First-principles data

PBE predicts that Sc2B3C9 (Pm) has a mass density of 2.98 g/cm^3 and an atomization energy per atom of 7.21 eV/atom.
r²SCAN+U+V predicts that MnCrVSe3 (Cc) (element: Cr) has an average Hubbard interaction ⟨U⟩ by the linear-response (LR) method at the r2SCAN level of 5.78 eV and a r2SCAN linear-response inter-site V averaged over the ligands of 0.23 eV.
HSE06 predicts that RbBeSb (P63/mmc) has a volume of 30 Å³/atom.
r2SCAN gives K2FeP2 (Ibam, #72) a mass density of 2.47 g/cm^3, a formation energy with respect to competing phases of 54 meV atom⁻¹, an atomization energy per atom of 3.07 eV/atom and an electronic density of states at the Fermi level N(EF) of 0.27 per eV per atom.